Relaxed structures from a DFT study of S on C's site at the Si core of the basal 90° Shockley partial in SiC (P63mc)

They can include metastable forms and reference structures, such as a clean host or a free molecule. Learned potentials proposed many of the starting structures, and made any amorphous part.

The defect in the dipole's cell (C447SSi448), relaxed in r2SCAN:
896
Lattice="19.5304 -20.1947 -1.4829 17.7455 20.1947 1.5496 0 0 12.3107" pbc="T T T"
C 7.014 -2.979 -0.083
Si 5.336 -2.252 -0.099
C 19.113 -17.97 -0.013
Si 20.91 -17.345 -0.021
C 15.702 -15.425 0.008
C 20.992 -15.45 -0.001
Si 17.48 -14.802 0.007
Si 22.783 -14.824 0.001
C 17.506 -12.908 0.022
C 22.819 -12.919 0.024
Si 15.748 -12.273 0.025
Si 21.048 -12.284 0.024
Si 26.391 -12.309 0.044
C 10.429 -10.43 0.028
C 15.739 -10.396 0.038
C 21.055 -10.389 0.039
C 26.401 -10.393 0.048
Si 13.97 -9.773 0.038
Si 19.277 -9.757 0.041
Si 24.622 -9.742 0.045
C 8.649 -7.954 0.006
Si 10.42 -7.354 0.039
C 31.819 -5.32 0.039
Si 6.935 -4.851 -0.032
Si 28.182 -4.564 0.044
C 33.747 -2.814 0.016
C 28.173 -2.591 0.029
Si 31.974 -2.154 0.015
C 13.942 -7.899 0.052
C 19.25 -7.862 0.056
C 24.617 -7.827 0.054
C 29.974 -7.822 0.053
Si 15.699 -7.256 0.059
Si 21.024 -7.227 0.057
Si 26.402 -7.17 0.056
C 10.412 -5.508 0.061
C 15.643 -5.374 0.079
C 20.965 -5.338 0.07
C 26.384 -5.252 0.062
Si 12.139 -4.817 0.082
Si 17.392 -4.726 0.078
Si 22.737 -4.689 0.07
C 12.082 -2.934 0.126
C 17.272 -2.835 0.095
C 22.611 -2.798 0.082
Si 15.478 -2.217 0.112
Si 20.785 -2.185 0.086
Si 26.206 -2.069 0.078
C 15.246 -0.333 0.137
C 20.549 -0.303 0.093
C 25.766 -0.229 0.136
Si 18.753 0.322 0.1
Si 24.003 0.356 0.102
Si 10.32 -2.406 0.154
Si 13.422 0.28 0.189
C 9.896 -0.573 0.45
C 8.31 -0.558 1.101
Si 7.891 -2.39 1.442
C 2.939 -0.318 1.425
Si 4.764 0.294 1.373
C 4.943 2.185 1.436
Si 6.781 2.771 1.441
Si 18.256 -17.335 1.53
C 23.663 -15.469 1.536
C 18.339 -15.441 1.544
Si 20.121 -14.811 1.542
Si 7.765 -7.348 1.539
C 7.78 -5.495 1.522
C 4.442 -2.875 1.452
Si 2.719 -2.213 1.46
C 34.897 -0.293 1.532
C 29.641 -0.2 1.494
Si 36.694 0.331 1.527
Si 31.414 0.361 1.526
C 31.596 2.267 1.544
Si 33.372 2.872 1.546
C 6.823 4.679 1.495
Si 10.429 10.444 1.543
C 15.802 12.309 1.535
C 21.1 12.284 1.535
Si 17.584 12.932 1.531
Si 22.869 12.89 1.536
Si 12.244 12.976 1.533
C 17.649 14.824 1.514
C 22.91 14.765 1.514
Si 14.103 15.484 1.516
Si 19.438 15.452 1.507
C 19.562 17.349 1.479
Si 17.818 17.995 1.486
Si 14.878 -14.78 1.568
C 14.866 -12.894 1.565
C 20.157 -12.912 1.56
C 25.491 -12.942 1.576
Si 13.11 -12.254 1.581
Si 18.392 -12.281 1.564
Si 23.717 -12.291 1.568
C 13.092 -10.399 1.576
C 18.391 -10.393 1.577
C 23.727 -10.386 1.58
Si 11.315 -9.804 1.572
Si 16.619 -9.762 1.58
Si 21.946 -9.751 1.581
Si 27.293 -9.741 1.59
C 11.301 -7.947 1.577
C 16.588 -7.874 1.595
C 21.928 -7.849 1.593
C 27.297 -7.814 1.593
Si 13.055 -7.295 1.593
Si 18.354 -7.24 1.597
Si 23.708 -7.205 1.595
Si 29.081 -7.163 1.59
C 13.018 -5.424 1.616
C 18.293 -5.354 1.613
C 23.663 -5.309 1.606
C 29.096 -5.231 1.584
Si 9.542 -4.916 1.601
Si 14.752 -4.75 1.622
Si 20.053 -4.711 1.612
Si 30.93 -4.66 1.577
Si 25.445 -4.64 1.605
C 14.648 -2.859 1.65
C 19.926 -2.82 1.625
C 31.011 -2.766 1.561
C 25.342 -2.748 1.618
Si 18.12 -2.2 1.634
Si 23.477 -2.152 1.622
Si 34.678 -2.188 1.55
Si 29.216 -2.047 1.556
C 17.904 -0.316 1.644
C 23.173 -0.278 1.639
Si 21.391 0.335 1.632
C 10.507 2.086 1.645
C 15.928 2.203 1.637
C 21.231 2.231 1.615
C 26.345 2.381 1.603
Si 28.133 2.557 1.552
Si 12.299 2.771 1.641
Si 17.69 2.837 1.621
Si 22.971 2.87 1.609
C 12.233 4.674 1.599
C 17.606 4.727 1.598
C 22.911 4.762 1.592
S 28.179 4.784 1.566
Si 8.628 5.291 1.559
Si 14.016 5.333 1.595
Si 19.369 5.365 1.592
Si 24.641 5.438 1.586
Si 30.206 5.517 1.563
C 8.637 7.223 1.553
C 13.989 7.241 1.574
C 19.334 7.258 1.575
C 24.638 7.306 1.576
C 29.974 7.335 1.573
Si 12.202 7.868 1.567
Si 17.553 7.88 1.572
Si 22.854 7.897 1.573
Si 28.179 7.913 1.573
C 12.206 9.78 1.55
C 17.549 9.771 1.555
C 22.853 9.768 1.56
Si 15.774 10.408 1.551
Si 21.082 10.399 1.554
Si 26.394 10.382 1.566
C 9.558 -3.087 1.664
Si 12.866 -2.258 1.674
Si 16.096 0.309 1.665
Si 26.59 0.497 1.681
C 12.572 -0.377 1.756
Si 10.703 0.188 1.888
Si 7.494 0.209 2.75
C 5.624 -0.359 2.882
Si 6.935 -4.851 3.046
C 7.014 -2.979 2.994
Si 5.336 -2.252 2.978
Si 2.081 0.321 2.974
C 7.687 2.107 2.969
C 2.249 2.214 2.995
Si 4.061 2.828 2.984
Si 5.934 5.336 3.036
C 20.292 14.807 3.05
Si 22.071 15.424 3.044
C 16.905 17.362 3.03
C 19.115 -17.97 3.065
Si 20.91 -17.345 3.057
C 15.711 -15.428 3.096
C 20.992 -15.45 3.077
Si 17.482 -14.802 3.09
Si 22.784 -14.824 3.079
C 17.507 -12.907 3.1
C 22.82 -12.919 3.102
Si 15.749 -12.273 3.108
Si 21.048 -12.283 3.102
Si 26.391 -12.309 3.122
C 10.429 -10.409 3.109
C 15.739 -10.395 3.116
C 21.055 -10.389 3.117
C 26.401 -10.393 3.126
Si 13.969 -9.773 3.12
Si 19.277 -9.757 3.119
Si 24.622 -9.742 3.122
C 8.648 -7.95 3.084
C 13.941 -7.898 3.131
C 19.25 -7.862 3.133
C 24.617 -7.827 3.132
C 29.974 -7.822 3.13
Si 10.42 -7.354 3.117
Si 15.699 -7.255 3.137
Si 21.024 -7.227 3.135
Si 26.402 -7.17 3.133
C 10.412 -5.508 3.138
C 20.966 -5.338 3.148
C 26.385 -5.251 3.14
C 31.819 -5.321 3.117
Si 22.737 -4.689 3.148
Si 28.183 -4.564 3.124
C 33.749 -2.815 3.094
C 28.176 -2.592 3.113
Si 31.978 -2.153 3.094
C 32.266 -0.267 3.063
Si 34.052 0.341 3.072
Si 28.806 0.469 3.077
C 34.218 2.238 3.082
C 29.028 2.358 3.115
Si 9.544 2.695 3.137
Si 30.781 2.912 3.087
C 9.527 4.629 3.116
C 14.929 4.711 3.139
C 20.264 4.738 3.133
C 25.504 4.826 3.144
C 30.846 4.808 3.12
Si 11.318 5.3 3.128
Si 16.702 5.354 3.133
Si 22.015 5.38 3.13
C 11.31 7.223 3.107
C 16.667 7.253 3.113
C 21.99 7.268 3.115
C 27.283 7.343 3.127
Si 9.531 7.87 3.093
Si 14.881 7.874 3.11
Si 20.211 7.884 3.111
Si 25.492 7.931 3.117
C 9.537 9.792 3.082
C 14.881 9.773 3.093
C 20.205 9.768 3.095
C 25.507 9.78 3.107
Si 13.104 10.418 3.087
Si 18.434 10.405 3.091
Si 23.729 10.392 3.098
C 13.129 12.328 3.074
C 18.458 12.299 3.073
C 23.738 12.261 3.079
Si 14.921 12.945 3.071
Si 20.233 12.92 3.071
C 14.982 14.839 3.056
Si 16.782 15.465 3.05
C 15.643 -5.374 3.156
Si 12.139 -4.817 3.159
Si 17.392 -4.726 3.156
C 12.082 -2.933 3.204
C 17.272 -2.835 3.173
C 22.612 -2.798 3.161
Si 10.32 -2.406 3.232
Si 15.478 -2.217 3.189
Si 20.787 -2.186 3.164
Si 26.209 -2.066 3.157
C 15.246 -0.333 3.215
C 20.552 -0.303 3.173
C 25.781 -0.229 3.212
Si 18.754 0.322 3.179
Si 24.013 0.355 3.179
C 13.239 2.172 3.191
C 18.591 2.216 3.162
C 23.84 2.257 3.154
Si 15.012 2.819 3.172
Si 20.343 2.849 3.153
Si 25.542 2.945 3.162
Si 13.422 0.28 3.266
Si 27.169 5.535 3.331
C 9.896 -0.573 3.528
C 8.31 -0.558 4.179
C 4.442 -2.875 4.53
Si 7.891 -2.39 4.52
Si 2.719 -2.213 4.537
C 2.939 -0.318 4.502
Si 4.764 0.294 4.45
C 4.943 2.185 4.514
Si 6.781 2.771 4.518
C 18.019 19.891 4.545
Si 18.257 -17.335 4.608
C 23.663 -15.469 4.614
C 18.342 -15.441 4.623
Si 14.845 -14.778 4.631
Si 20.122 -14.811 4.621
C 14.863 -12.893 4.64
C 20.158 -12.911 4.638
Si 13.1 -12.27 4.647
Si 18.392 -12.281 4.642
Si 23.717 -12.29 4.645
Si 7.765 -7.348 4.617
C 7.78 -5.494 4.599
C 31.018 -2.768 4.64
Si 34.68 -2.188 4.628
Si 29.226 -2.048 4.641
C 34.901 -0.293 4.611
C 29.7 -0.212 4.589
Si 36.697 0.331 4.605
Si 31.447 0.369 4.607
C 31.603 2.272 4.624
Si 33.375 2.873 4.627
Si 28.158 2.985 4.646
C 6.823 4.679 4.573
Si 8.628 5.291 4.637
C 8.637 7.223 4.631
Si 12.202 7.868 4.644
Si 17.552 7.88 4.65
C 12.206 9.78 4.628
C 17.549 9.771 4.633
C 22.853 9.768 4.638
Si 10.429 10.444 4.621
Si 15.774 10.408 4.629
Si 21.083 10.399 4.632
Si 26.394 10.386 4.648
C 15.802 12.309 4.612
C 21.1 12.284 4.613
Si 17.584 12.932 4.609
Si 22.869 12.889 4.614
Si 12.244 12.976 4.611
C 17.649 14.824 4.591
C 22.91 14.764 4.592
Si 14.104 15.484 4.594
Si 19.438 15.452 4.584
C 19.562 17.349 4.556
Si 17.818 17.995 4.563
C 25.492 -12.942 4.654
C 13.09 -10.405 4.652
C 18.392 -10.393 4.655
C 23.728 -10.386 4.658
Si 11.317 -9.8 4.652
Si 16.619 -9.762 4.658
Si 21.946 -9.751 4.658
Si 27.293 -9.741 4.668
C 11.303 -7.943 4.656
C 16.588 -7.874 4.673
C 21.929 -7.849 4.671
C 27.298 -7.814 4.671
Si 13.055 -7.294 4.671
Si 18.354 -7.24 4.675
Si 23.709 -7.204 4.673
Si 29.082 -7.163 4.668
C 13.018 -5.423 4.694
C 18.293 -5.354 4.691
C 23.664 -5.308 4.683
C 29.097 -5.232 4.662
Si 9.542 -4.916 4.679
Si 14.752 -4.75 4.7
Si 20.053 -4.712 4.69
Si 30.933 -4.661 4.655
Si 25.447 -4.639 4.684
C 9.558 -3.087 4.742
C 14.648 -2.859 4.727
C 19.927 -2.82 4.703
C 25.345 -2.746 4.697
Si 18.12 -2.201 4.711
Si 23.482 -2.153 4.7
C 17.905 -0.316 4.722
C 23.188 -0.279 4.719
Si 16.096 0.309 4.743
Si 21.399 0.334 4.711
C 10.507 2.086 4.723
C 15.928 2.202 4.714
C 21.23 2.229 4.695
C 26.425 2.38 4.679
Si 12.299 2.771 4.718
Si 17.69 2.837 4.699
Si 22.969 2.865 4.693
C 12.233 4.674 4.676
C 17.605 4.727 4.675
C 22.896 4.757 4.676
C 28.185 4.857 4.675
Si 14.015 5.333 4.673
Si 19.368 5.365 4.67
Si 24.622 5.427 4.691
Si 29.959 5.456 4.654
C 13.989 7.241 4.651
C 19.334 7.258 4.652
C 24.633 7.3 4.657
C 29.956 7.324 4.651
Si 22.855 7.897 4.653
Si 28.187 7.939 4.671
Si 12.866 -2.258 4.752
C 12.572 -0.377 4.833
Si 26.67 0.504 4.753
Si 10.702 0.188 4.966
Si 7.494 0.209 5.827
C 5.624 -0.359 5.96
C 7.686 2.107 6.047
C 19.116 -17.97 6.143
Si 20.911 -17.345 6.135
Si 6.935 -4.851 6.124
C 7.014 -2.979 6.072
Si 5.336 -2.252 6.056
C 32.281 -0.266 6.146
Si 2.082 0.321 6.052
Si 28.829 0.521 6.081
C 2.25 2.214 6.072
Si 4.062 2.828 6.062
Si 5.935 5.336 6.113
Si 14.921 12.945 6.149
Si 20.233 12.919 6.148
C 14.982 14.839 6.134
C 20.292 14.807 6.127
Si 22.072 15.424 6.122
Si 16.783 15.465 6.128
C 16.907 17.361 6.108
C 20.994 -15.45 6.155
C 15.7 -15.425 6.163
Si 17.474 -14.802 6.163
Si 22.785 -14.824 6.157
C 17.506 -12.907 6.177
C 22.82 -12.919 6.179
Si 15.745 -12.275 6.18
Si 21.049 -12.283 6.179
Si 26.391 -12.309 6.2
C 10.429 -10.416 6.184
C 15.739 -10.396 6.193
C 21.055 -10.389 6.194
C 26.401 -10.393 6.204
Si 13.968 -9.776 6.194
Si 19.277 -9.757 6.197
Si 24.622 -9.742 6.2
C 8.648 -7.952 6.161
C 13.942 -7.899 6.208
C 19.251 -7.862 6.211
C 24.617 -7.827 6.21
C 29.975 -7.822 6.208
Si 10.42 -7.353 6.194
Si 15.698 -7.256 6.214
Si 21.024 -7.227 6.212
Si 26.402 -7.169 6.211
C 10.412 -5.507 6.216
C 15.643 -5.374 6.234
C 20.966 -5.338 6.225
C 26.386 -5.252 6.217
C 31.82 -5.32 6.196
Si 12.139 -4.816 6.237
Si 17.391 -4.726 6.234
Si 22.738 -4.689 6.226
Si 28.184 -4.564 6.201
C 22.613 -2.798 6.238
C 33.752 -2.816 6.173
C 28.177 -2.595 6.188
Si 20.788 -2.186 6.241
Si 31.983 -2.151 6.172
Si 26.215 -2.061 6.235
C 20.555 -0.304 6.25
Si 34.061 0.341 6.153
C 18.591 2.215 6.24
C 34.221 2.237 6.162
C 23.855 2.256 6.228
C 29.02 2.395 6.163
Si 9.544 2.695 6.215
Si 15.011 2.819 6.249
Si 20.342 2.848 6.231
Si 25.565 2.943 6.222
Si 30.774 2.931 6.164
C 9.527 4.629 6.194
C 14.929 4.711 6.217
C 20.26 4.737 6.213
C 25.539 4.823 6.206
C 30.822 4.816 6.177
Si 11.318 5.3 6.206
Si 16.701 5.354 6.21
Si 22.011 5.379 6.211
Si 27.293 5.458 6.218
C 11.31 7.223 6.185
C 16.667 7.253 6.191
C 21.987 7.267 6.193
C 27.292 7.323 6.192
Si 9.531 7.87 6.17
Si 14.88 7.874 6.187
Si 20.21 7.884 6.189
Si 25.512 7.913 6.195
C 9.537 9.792 6.16
C 14.881 9.773 6.17
C 20.204 9.768 6.173
C 25.51 9.772 6.184
Si 13.104 10.419 6.165
Si 18.434 10.405 6.169
Si 23.733 10.387 6.175
C 13.129 12.328 6.152
C 18.458 12.299 6.151
C 23.739 12.259 6.157
C 12.082 -2.933 6.282
C 17.271 -2.835 6.25
Si 10.32 -2.406 6.309
Si 15.478 -2.217 6.267
C 15.245 -0.333 6.292
C 25.811 -0.222 6.29
Si 13.421 0.28 6.344
Si 18.755 0.321 6.256
Si 24.034 0.355 6.258
C 13.238 2.172 6.269
C 9.895 -0.573 6.605
C 8.31 -0.558 7.257
Si 4.764 0.294 7.528
C 4.442 -2.875 7.608
Si 7.891 -2.39 7.598
Si 2.719 -2.213 7.615
C 2.939 -0.318 7.581
C 29.676 -0.193 7.628
C 4.943 2.185 7.591
Si 6.781 2.771 7.596
C 19.563 17.349 7.634
Si 17.819 17.995 7.641
C 18.02 19.891 7.624
Si 18.256 -17.336 7.684
C 23.663 -15.469 7.692
C 18.341 -15.441 7.696
Si 14.844 -14.78 7.701
Si 20.122 -14.811 7.696
C 14.862 -12.895 7.717
C 20.158 -12.912 7.715
C 25.492 -12.942 7.732
Si 13.1 -12.27 7.714
Si 18.392 -12.281 7.717
Si 23.717 -12.291 7.723
C 13.09 -10.405 7.729
C 18.392 -10.393 7.732
C 23.728 -10.386 7.736
Si 11.317 -9.801 7.722
Si 16.619 -9.762 7.734
Si 21.946 -9.751 7.736
Si 27.293 -9.741 7.746
C 11.303 -7.943 7.733
C 21.929 -7.849 7.749
C 27.298 -7.814 7.748
Si 7.765 -7.348 7.693
Si 13.055 -7.294 7.747
Si 29.082 -7.163 7.746
C 7.78 -5.494 7.677
C 29.097 -5.232 7.739
Si 30.931 -4.658 7.732
C 31.014 -2.762 7.716
Si 34.681 -2.188 7.707
Si 29.221 -2.038 7.705
C 34.904 -0.294 7.692
Si 36.699 0.33 7.685
Si 31.438 0.374 7.673
C 31.6 2.274 7.699
Si 33.37 2.876 7.701
Si 28.168 2.994 7.708
C 6.823 4.679 7.65
C 22.908 4.759 7.747
C 28.187 4.857 7.719
Si 8.628 5.291 7.715
Si 19.365 5.365 7.747
Si 24.65 5.422 7.74
Si 29.956 5.445 7.718
C 8.637 7.223 7.709
C 13.989 7.241 7.729
C 19.332 7.258 7.73
C 24.637 7.297 7.73
C 29.956 7.318 7.728
Si 12.202 7.868 7.722
Si 17.552 7.881 7.727
Si 22.86 7.894 7.728
Si 28.183 7.923 7.729
C 12.206 9.78 7.706
C 17.548 9.771 7.71
C 22.854 9.766 7.715
Si 10.429 10.444 7.698
Si 15.774 10.408 7.706
Si 21.084 10.398 7.709
Si 26.396 10.382 7.722
C 15.801 12.309 7.69
C 21.1 12.283 7.691
Si 17.584 12.932 7.687
Si 22.87 12.888 7.691
Si 12.244 12.976 7.689
C 17.649 14.823 7.669
C 22.91 14.764 7.669
Si 14.105 15.484 7.672
Si 19.438 15.452 7.662
C 16.588 -7.874 7.75
Si 18.354 -7.24 7.753
Si 23.709 -7.204 7.75
C 13.018 -5.423 7.771
C 18.292 -5.355 7.769
C 23.664 -5.308 7.761
Si 9.542 -4.916 7.757
Si 14.752 -4.75 7.777
Si 20.053 -4.712 7.767
Si 25.447 -4.638 7.76
C 9.558 -3.087 7.82
C 14.648 -2.859 7.805
C 19.926 -2.821 7.78
C 25.346 -2.744 7.774
Si 12.866 -2.258 7.83
Si 18.12 -2.201 7.789
Si 23.483 -2.152 7.777
C 17.904 -0.316 7.798
C 23.191 -0.278 7.794
Si 16.096 0.309 7.82
Si 21.402 0.334 7.786
C 10.507 2.086 7.801
C 15.927 2.202 7.792
C 21.235 2.23 7.77
C 26.429 2.382 7.759
Si 12.299 2.771 7.796
Si 17.689 2.837 7.776
Si 22.976 2.868 7.763
C 12.233 4.674 7.754
C 17.603 4.727 7.753
Si 14.016 5.333 7.751
C 12.572 -0.377 7.911
Si 26.648 0.513 7.867
Si 10.702 0.188 8.043
Si 7.494 0.209 8.905
C 5.624 -0.359 9.037
C 7.014 -2.979 9.15
Si 5.336 -2.252 9.134
Si 2.082 0.321 9.13
Si 28.816 0.52 9.128
C 7.687 2.107 9.125
Si 4.062 2.828 9.14
C 19.113 -17.97 9.22
Si 20.91 -17.345 9.212
C 20.992 -15.45 9.232
C 15.709 -15.429 9.23
Si 17.481 -14.802 9.235
Si 22.783 -14.824 9.234
C 8.648 -7.951 9.238
Si 6.935 -4.851 9.201
C 33.749 -2.814 9.249
Si 31.979 -2.151 9.248
C 32.267 -0.265 9.218
Si 34.053 0.342 9.228
C 2.249 2.214 9.151
C 34.219 2.237 9.236
C 29.014 2.389 9.238
Si 30.77 2.928 9.24
Si 5.935 5.336 9.191
Si 27.294 5.456 9.23
Si 9.531 7.87 9.248
C 9.537 9.792 9.237
C 14.881 9.773 9.248
Si 13.104 10.419 9.243
Si 18.434 10.405 9.246
C 13.129 12.328 9.23
C 18.458 12.299 9.228
C 23.739 12.259 9.235
Si 14.921 12.945 9.227
Si 20.233 12.919 9.226
C 14.982 14.839 9.212
C 20.292 14.807 9.205
Si 22.072 15.423 9.199
Si 16.783 15.465 9.206
C 16.908 17.361 9.186
C 17.507 -12.908 9.254
C 22.819 -12.919 9.257
Si 15.748 -12.273 9.253
Si 21.048 -12.284 9.257
Si 26.391 -12.309 9.278
C 10.429 -10.41 9.259
C 15.739 -10.395 9.27
C 21.055 -10.389 9.272
C 26.401 -10.393 9.281
Si 13.969 -9.773 9.267
Si 19.277 -9.757 9.274
Si 24.622 -9.742 9.278
C 13.941 -7.898 9.285
C 19.25 -7.862 9.289
C 24.617 -7.827 9.287
C 29.975 -7.822 9.286
Si 10.42 -7.354 9.271
Si 15.699 -7.256 9.291
Si 21.024 -7.227 9.29
Si 26.402 -7.17 9.288
C 10.412 -5.508 9.294
C 15.643 -5.374 9.312
C 20.966 -5.338 9.303
C 26.385 -5.252 9.295
C 31.819 -5.319 9.272
Si 12.139 -4.817 9.314
Si 17.392 -4.726 9.311
Si 22.737 -4.689 9.303
Si 28.182 -4.565 9.276
C 17.271 -2.835 9.328
C 22.612 -2.799 9.314
C 28.173 -2.594 9.26
Si 15.478 -2.217 9.344
Si 20.787 -2.186 9.318
Si 26.212 -2.064 9.314
C 20.552 -0.304 9.324
Si 18.754 0.321 9.332
Si 24.021 0.356 9.339
C 13.238 2.172 9.347
C 18.59 2.215 9.316
C 23.852 2.257 9.304
Si 9.544 2.695 9.292
Si 15.011 2.819 9.327
Si 20.342 2.848 9.305
Si 25.562 2.947 9.292
C 9.527 4.629 9.271
C 14.929 4.711 9.295
C 20.26 4.737 9.286
C 25.538 4.825 9.277
C 30.82 4.813 9.255
Si 11.318 5.3 9.284
Si 16.701 5.354 9.288
Si 22.011 5.38 9.277
C 11.31 7.222 9.263
C 16.667 7.253 9.269
C 21.987 7.267 9.267
C 27.293 7.322 9.263
Si 14.88 7.874 9.265
Si 20.21 7.884 9.265
Si 25.513 7.913 9.263
C 20.204 9.768 9.25
C 25.51 9.772 9.26
Si 23.733 10.387 9.251
C 12.082 -2.933 9.359
Si 10.32 -2.406 9.387
C 15.245 -0.333 9.37
C 25.792 -0.223 9.38
Si 13.421 0.28 9.422
C 9.896 -0.573 9.683
C 8.31 -0.558 10.334
Si 4.764 0.294 10.606
C 4.442 -2.875 10.685
Si 7.891 -2.39 10.675
Si 2.719 -2.213 10.693
C 2.94 -0.318 10.659
C 29.657 -0.206 10.69
Si 31.425 0.368 10.747
C 4.943 2.185 10.669
Si 6.781 2.771 10.674
C 6.823 4.679 10.728
C 17.649 14.824 10.747
C 22.91 14.764 10.747
Si 14.104 15.484 10.749
Si 19.438 15.452 10.74
C 19.563 17.349 10.712
Si 17.819 17.995 10.72
C 18.02 19.891 10.703
Si 18.255 -17.336 10.762
C 23.662 -15.469 10.769
C 18.338 -15.441 10.775
Si 14.877 -14.781 10.764
Si 20.121 -14.811 10.774
C 14.865 -12.895 10.792
C 20.157 -12.912 10.793
C 25.491 -12.942 10.809
Si 13.109 -12.254 10.779
Si 18.392 -12.281 10.795
Si 23.717 -12.291 10.8
C 13.091 -10.399 10.805
C 18.391 -10.393 10.81
C 23.727 -10.386 10.813
Si 11.315 -9.804 10.802
Si 16.619 -9.762 10.812
Si 21.946 -9.751 10.814
Si 27.293 -9.741 10.823
C 11.301 -7.947 10.812
C 16.588 -7.874 10.828
C 21.928 -7.849 10.827
C 27.297 -7.815 10.826
Si 7.765 -7.348 10.771
Si 13.055 -7.295 10.826
Si 18.354 -7.24 10.83
Si 23.708 -7.205 10.828
Si 29.081 -7.163 10.823
C 7.78 -5.495 10.755
C 13.018 -5.424 10.849
C 18.292 -5.354 10.846
C 23.663 -5.309 10.838
C 29.096 -5.231 10.817
Si 9.542 -4.916 10.834
Si 20.053 -4.712 10.845
Si 30.93 -4.66 10.809
Si 25.445 -4.64 10.838
C 31.011 -2.765 10.793
Si 34.678 -2.188 10.784
Si 29.216 -2.049 10.777
C 34.896 -0.293 10.769
Si 36.694 0.331 10.762
C 21.228 2.229 10.845
C 31.598 2.27 10.774
C 26.419 2.381 10.838
Si 22.966 2.867 10.835
Si 33.372 2.871 10.775
Si 28.156 2.978 10.776
C 12.233 4.674 10.832
C 17.605 4.727 10.83
C 22.895 4.758 10.818
C 28.183 4.852 10.765
Si 8.628 5.291 10.793
Si 14.016 5.333 10.829
Si 19.368 5.365 10.824
Si 24.621 5.428 10.792
Si 29.957 5.453 10.783
C 8.637 7.223 10.786
C 13.989 7.241 10.807
C 19.334 7.258 10.807
C 24.633 7.301 10.804
C 29.955 7.322 10.806
Si 12.202 7.868 10.8
Si 17.552 7.88 10.805
Si 22.855 7.897 10.803
Si 28.187 7.938 10.786
C 12.206 9.78 10.784
C 17.549 9.771 10.788
C 22.853 9.767 10.792
Si 10.429 10.444 10.776
Si 15.774 10.408 10.784
Si 21.083 10.399 10.786
Si 26.394 10.385 10.796
C 15.802 12.309 10.768
C 21.1 12.284 10.768
Si 17.584 12.932 10.765
Si 22.869 12.889 10.768
Si 12.244 12.976 10.766
Si 14.752 -4.75 10.855
C 9.558 -3.087 10.897
C 14.648 -2.859 10.883
C 19.926 -2.82 10.857
C 25.342 -2.748 10.85
Si 12.866 -2.258 10.907
Si 18.12 -2.2 10.866
Si 23.477 -2.153 10.854
C 17.904 -0.316 10.875
C 23.176 -0.28 10.87
Si 16.096 0.309 10.898
Si 21.392 0.333 10.863
Si 26.622 0.506 10.947
C 10.507 2.086 10.878
C 15.928 2.203 10.869
Si 12.299 2.771 10.874
Si 17.69 2.837 10.854
C 12.572 -0.377 10.989
Si 10.703 0.188 11.121
Si 7.494 0.209 11.983
C 5.624 -0.359 12.115
Si 27.17 5.531 12.12
Si 2.081 0.321 12.207
Si 28.795 0.475 12.207
C 7.687 2.107 12.202
C 2.249 2.214 12.228
Si 4.062 2.828 12.217
C 32.252 -0.266 12.297
Si 34.045 0.341 12.306
C 34.215 2.238 12.315
C 29.025 2.353 12.287
Si 30.78 2.911 12.318
C 9.527 4.629 12.349
C 25.505 4.828 12.342
C 30.845 4.806 12.312
Si 5.934 5.336 12.269
C 11.31 7.222 12.341
C 16.667 7.253 12.346
C 21.99 7.268 12.346
C 27.284 7.34 12.329
Si 9.531 7.87 12.326
Si 14.881 7.874 12.343
Si 20.211 7.884 12.344
Si 25.493 7.93 12.341
C 9.537 9.792 12.315
C 14.881 9.773 12.326
C 20.205 9.768 12.328
C 25.507 9.779 12.337
Si 13.104 10.419 12.32
Si 18.434 10.405 12.324
Si 23.729 10.392 12.329
C 13.129 12.328 12.307
C 18.458 12.299 12.306
C 23.738 12.261 12.313
Si 14.921 12.945 12.304
Si 20.233 12.92 12.303
C 14.982 14.839 12.29
C 20.292 14.807 12.283
Si 22.072 15.424 12.277
Si 16.782 15.465 12.283
C 16.905 17.362 12.264
C 13.239 2.172 12.424
C 18.591 2.216 12.395
C 23.837 2.259 12.377
Si 9.544 2.695 12.37
Si 15.012 2.819 12.405
Si 20.342 2.849 12.384
Si 25.537 2.948 12.356
C 14.929 4.711 12.372
C 20.264 4.738 12.366
Si 11.318 5.3 12.362
Si 16.702 5.354 12.366
Si 22.015 5.381 12.36
C 18.019 19.891 13.779
